First-principles data

| formula | space group | functional | calculated band gap [eV] |
|---|---|---|---|
| AgSn3SbTe5 | R3m, No. 160 | HSE06 | 0.23 |
| NaTiO(PO4) | P21/c | HSE06 | 4.92 |